[LAK on r2SCAN geometries] amorphous In2O3, In atom (bonded to 6 O; 2.84 Å from the defect) at interstitial H (charge -1; as H on metal; nearest metals In at 1.9 Å, In at 2.0 Å, In at 2.8 Å, In at 3.3 Å and In at 3.6 Å) (remark: such values missed their lab check, which had only other elements; a learned potential made the glass; usually not the lowest form at this charge): quadrupole coupling constant C_Q of ¹¹⁵In = -257 MHz